low-density amorphous InGaZnO4 (5.24 g/cm³), In atom (neighbours O at 2.13, 2.14, 2.19 and 2.26 Å; nearest metal Zn at 2.84 Å; 2.88 Å from the defect) with the most spin in its sphere at an O vacancy holding one H (charge 0; as H on metal; the missing O was bonded to 2 In and 1 Ga; nearest metals Ga at 2.0 Å, In at 2.3 Å, In at 2.9 Å, Ga at 3.0 Å and In at 3.5 Å) / HSE06 on r²SCAN geometries (remark: not checked against measurements; a learned potential made the glass; it may ionize in a larger cell; this method's Ga and In couplings were 30 to 70% too small in two measured radicals; the isotropic part lacks core polarization; this form is never the stable one in HSE06) / isotropic ¹¹⁵In hyperfine coupling 5066 MHz / principal ¹¹⁵In hyperfine value (smallest in size) 4978 MHz / principal ¹¹⁵In hyperfine value (middle in size) 4986 MHz / principal ¹¹⁵In hyperfine value (largest in size) 5233 MHz